Computed values

| crystal | space group | method | computed direct–fundamental bandgap difference (TASK) [eV] |
|---|---|---|---|
| Li2CaSnS4 | I-42m | TASK | 0.00 |